{"compound": "ordered W0.5Mo0.5Se2", "space_group": "No. 187", "system": "neutral antisite W on the Se sublattice (W(Se)) (next to 3 W), 24-atom simulation cell, with respect to the elemental phases", "method": "PET-OMat-S (machine-learned potential)", "remark": "doubtful: it includes the strain energy of another functional's geometry", "ΔEf [eV]": 5.15}
{"compound": "fluorite-type PtAl2", "space_group": "No. 225", "system": "neutral antisite Al on the Pt sublattice (Al(Pt)), Al-rich limit, 48-atom supercell", "method": "PET-OMAD-S (machine-learned potential)", "ΔEf [eV]": 0.20}
{"compound": "TiCoSb", "space_group": "No. 160", "system": "neutral antisite Co on the Ti sublattice (Co(Ti)), 24-atom supercell, -2% in-plane biaxial strain, (111)-oriented in the ordered crystal's frame, pure-element reservoirs", "method": "DFT (PBEsol)", "ΔEf [eV]": 3.20}
{"compound": "MgAl2", "space_group": "No. 65", "system": "neutral Al vacancy (V(Al)) (site 3 of 3), Mg-rich limit, 36-atom supercell", "method": "DFT (PBEsol)", "remark": "doubtful: it includes the strain energy of another functional's geometry", "ΔEf [eV]": 0.83}
{"compound": "Cd3SeTe2", "space_group": "No. 5", "system": "neutral Se vacancy (V(Se)), 24-atom simulation cell, with respect to the elemental phases", "method": "DFT (PBEsol)", "ΔEf [eV]": 2.08}
{"compound": "ordered CuGaS0.5Se1.5", "space_group": "No. 5", "system": "neutral Se vacancy (V(Se)) (site 1 of 2), 32-atom simulation cell, with respect to the elemental phases", "method": "DFT-LDA", "remark": "doubtful: it includes the strain energy of another functional's geometry", "ΔEf [eV]": 2.89}
{"compound": "ordered Na0.5Li0.5NbO3", "space_group": "No. 146", "system": "neutral Nb self-interstitial (Nb(i)), 40-atom simulation cell, with respect to the elemental phases", "method": "vdW-DF-cx", "remark": "doubtful: it includes the strain energy of another functional's geometry", "ΔEf [eV]": 2.33}
{"compound": "EuIn2As2", "space_group": "P63/mmc", "system": "neutral As interstitial, 30-atom cell, from the pure elements", "method": "DFT (PBEsol)", "ΔEf [eV]": 1.58}